Task: estimate the HSE06 result for interstitial H near the interface of orthorhombic HfO2(100) on amorphous Al2O3 (3.6 Å into the amorphous Al2O3 from interface 1, bonded to 1 O at charge +1, bonded to 2 Al at charge -1) (remark: one site in one model; a metastable level; this method missed its lab check; includes rebonding).
Answer: optical charge transition level from 0 to -1 with respect to the VBM of orthorhombic-phase HfO2, positive upward 5.16 eV, reorganisation energy released in charge state -1 after vertical charge transition from 0 2.77 eV, optical charge transition level from -1 to 0 with respect to the VBM of orthorhombic-phase HfO2, positive upward 0.41 eV, reorganisation energy released in charge state 0 after vertical charge transition from -1 1.98 eV and ΔQ (0/-1) 5.8 amu^½ Å